alpha-gallium arsenate was studied in DFT (r2SCAN), where its vibrational frequency with the highest IR intensity equals 848 cm-1, its intensity of the strongest IR band equals 1189 km/mol, its combined IR intensity of all vibrational modes equals 3373 km/mol and its highest infrared-active longitudinal optical mode frequency equals 963 cm-1.
MgP in P42/mnm was studied in DFT (r2SCAN), where its vibrational frequency with the highest IR intensity equals 324 cm-1, its intensity of the strongest IR band equals 405 km/mol, its combined IR intensity of all vibrational modes equals 720 km/mol and its highest infrared-active longitudinal optical mode frequency equals 380 cm-1.
rhombohedral NaBa3IrO6 in R-3c was studied in PBEsol+U, where its vibrational frequency with the highest IR intensity equals 515 cm-1, its intensity of the strongest IR band equals 1625 km/mol, its combined IR intensity of all vibrational modes equals 8222 km/mol and its highest infrared-active longitudinal optical mode frequency equals 579 cm-1.
Within DFT (r2SCAN), rhombohedral Ag2Zn(CO3)2 in R-3 is found to have a vibrational frequency with the highest IR intensity of 1375 cm-1, an intensity of the strongest IR band of 7437 km/mol, a combined IR intensity of all vibrational modes of 8906 km/mol and a highest infrared-active longitudinal optical mode frequency of 1514 cm-1.
Within DFT (r2SCAN), orthorhombic NbO(PO4) (niobium oxyphosphate) in Pna21 is found to have a vibrational frequency with the highest IR intensity of 970 cm-1, an intensity of the strongest IR band of 2477 km/mol, a combined IR intensity of all vibrational modes of 15479 km/mol and a highest infrared-active longitudinal optical mode frequency of 1234 cm-1.
orthorhombic K3TaSe4 in Pnma was studied in r2SCAN+rVV10 and r2SCAN, where its vibrational frequency with the highest IR intensity equals 284 cm-1, its intensity of the strongest IR band equals 171 km/mol, its combined IR intensity of all vibrational modes equals 877 km/mol and its highest infrared-active longitudinal optical mode frequency equals 302 cm-1.
Within r2SCAN+rVV10 and r2SCAN, monoclinic In2S3 (indium sulfide) in Cm is found to have a vibrational frequency with the highest IR intensity of 238 cm-1, an intensity of the strongest IR band of 444 km/mol, a combined IR intensity of all vibrational modes of 1906 km/mol and a highest infrared-active longitudinal optical mode frequency of 331 cm-1.
Cd2TeS in P3m1 was studied in r2SCAN+rVV10 and r2SCAN, where its vibrational frequency with the highest IR intensity equals 208 cm-1, its intensity of the strongest IR band equals 412 km/mol, its combined IR intensity of all vibrational modes equals 882 km/mol and its highest infrared-active longitudinal optical mode frequency equals 288 cm-1.
monoclinic LuMoO4 in C2/c was studied in PBEsol+U, where its vibrational frequency with the highest IR intensity equals 653 cm-1, its intensity of the strongest IR band equals 1476 km/mol, its combined IR intensity of all vibrational modes equals 6787 km/mol and its highest infrared-active longitudinal optical mode frequency equals 818 cm-1.
Within r2SCAN+rVV10 and r2SCAN, hexagonal ZrS2 (zirconium disulfide) in P63mc is found to have a vibrational frequency with the highest IR intensity of 162 cm-1, an intensity of the strongest IR band of 2366 km/mol, a combined IR intensity of all vibrational modes of 2463 km/mol and a highest infrared-active longitudinal optical mode frequency of 349 cm-1.
Within r2SCAN+rVV10 and r2SCAN, Ba3ThSe7 in Imm2 is found to have a vibrational frequency with the highest IR intensity of 150 cm-1, an intensity of the strongest IR band of 348 km/mol, a combined IR intensity of all vibrational modes of 1930 km/mol and a highest infrared-active longitudinal optical mode frequency of 275 cm-1.
Rb2CrO4 in Pnma was studied in DFT (r2SCAN), where its vibrational frequency with the highest IR intensity equals 917 cm-1, its intensity of the strongest IR band equals 719 km/mol, its combined IR intensity of all vibrational modes equals 2405 km/mol and its highest infrared-active longitudinal optical mode frequency equals 976 cm-1.
trigonal Bi4MgTe7 in P-3m1 was studied in r2SCAN+rVV10 and r2SCAN, where its vibrational frequency with the highest IR intensity equals 73 cm-1, its intensity of the strongest IR band equals 1714 km/mol, its combined IR intensity of all vibrational modes equals 6101 km/mol and its highest infrared-active longitudinal optical mode frequency equals 234 cm-1.
rhombohedral Ba2SrTeO6 in R-3 was studied in DFT (r2SCAN), where its vibrational frequency with the highest IR intensity equals 636 cm-1, its intensity of the strongest IR band equals 1673 km/mol, its combined IR intensity of all vibrational modes equals 6565 km/mol and its highest infrared-active longitudinal optical mode frequency equals 712 cm-1.
Within r2SCAN+rVV10 and r2SCAN, orthorhombic SiSeS in Cmmm is found to have a vibrational frequency with the highest IR intensity of 357 cm-1, an intensity of the strongest IR band of 450 km/mol, a combined IR intensity of all vibrational modes of 806 km/mol and a highest infrared-active longitudinal optical mode frequency of 606 cm-1.
NH4BePO4 in Pna21 was studied in DFT (r2SCAN), where its vibrational frequency with the highest IR intensity equals 3171 cm-1, its intensity of the strongest IR band equals 1493 km/mol, its combined IR intensity of all vibrational modes equals 9562 km/mol and its highest infrared-active longitudinal optical mode frequency equals 3437 cm-1.